DFT results

At the r²SCAN level, PdSnSb (F-43m) shows an absorption of a small sphere in water (400 to 700 nm) of 15 μm²/μm³ and an absorption of a small sphere in water (700 to 1350 nm) of 5.4 μm²/μm³. According to r²SCAN+U+rVV10 shifted to the HSE06 gap, RbLiFe2Cl6 (P1) has an onset of direct absorption at 1 per μm of 3.96 eV, a calculated onset above band gap of 0.30 eV, an onset of direct absorption at 10 per μm of 5.19 eV, a direct absorption at 589 nm of 0.00 per μm and an efficiency of an ideal solar cell 0.5 μm thick by direct absorption of 0.2 %. According to r²SCAN, Y3Pd5Ga6 (Pmmn) has a states at the Fermi level per eV per atom of its element (Y 4d) of 0.67, a states at the Fermi level per eV per atom of its element (Pd 4d) of 0.20, a states at the Fermi level per eV per atom of its element (Ga 4s) of 0.040 and a states at the Fermi level per eV per atom of its element (Ga 4p) of 0.45. According to HSE06, mawbyite (PbFe2(AsO4)2(OH)2) has a sizes of the largest moments within atomic spheres (Fe) of 4.04 μB.